[r2SCAN] hexagonal C2SiSn (P-6m2, No. 187): conduction-band effective mass = 0.34 m_0
[PBE] tetragonal AlIn2O6Sc (I4/m, No. 87), under an applied pressure of 4 GPa: conduction-band effective mass = 0.19 m_0
[rev-vdW-DF2] trigonal AlBN3Y (P3m1, No. 156): conduction-band effective mass = 0.61 m_0
[PBE+D3(BJ)] cinnabar (mercuric sulfide): conduction-band effective mass = 0.76 m_0 [experimental value: HgS (sphalerite, F-43m): electron mass = 0.045 m_e]